DFT results

DD-PBE0 on HSE06 geometries gives a complex of lutetium substituting for hafnium and copper at an interstitial site in baddeleyite-type HfO2 (charge -1, spin 1/2, about C1 symmetry, nucleus: Cu with 4 O at 1.96 to 2.34 Å, 3 Hf at 2.59 to 2.74 Å and 1 Lu at 2.64 Å, part of the defect and with the most spin) (remark: transition-metal guests' couplings missed their lab check; this charge is never the stable one) an isotropic ⁶³Cu hyperfine coupling a of 1936 MHz and an axial ⁶³Cu hyperfine coupling b (A∥ = a + 2b) of 43.0 MHz. DD-PBE0 on HSE06 geometries gives Cu on La's site in hexagonal La2O3 [P-3m1] (charge +2, spin 1, about C1 symmetry, nucleus: Cu with 4 O at 1.84 to 1.88 Å and 2 La at 3.21 to 3.22 Å, part of the defect, 3.66 Å from the atom with the most spin) (remark: transition-metal guests' couplings missed their lab check; a lower, rearranged state exists) an isotropic ⁶³Cu hyperfine coupling a of -0.53 MHz and an axial ⁶³Cu hyperfine coupling b (A∥ = a + 2b) of 0.76 MHz.